Calculated properties

compound  symmetry  functional  computed widest gap near the Fermi level [eV]  computed gap between filled and empty levels [eV]
Na2S2O7  #2  TASK  7.995  7.995
AgNaF4  #69  DFT-HSE06  4.307  3.214